Simulation summary

Formula; Symmetry; Theory; Remark; Result; expt.
LiFe4GaO8; F-43m; r2SCAN+U; -; "largest atomic moment 3.96 μB; magnetisation 0.00 T; lead of parallel spins over the best other order -4 meV per magnetic atom"; Li0.5Fe2Ga0.5O4 (alloy): saturation moment per atom = 0.471 μB (78 K, quenched from 1200 °C)
Mg3NiU2Ru3SbO20; Cmm2; r²SCAN; the magnetic order is undecided; "largest atomic moment 1.49 μB; magnetisation 0.03 T"; -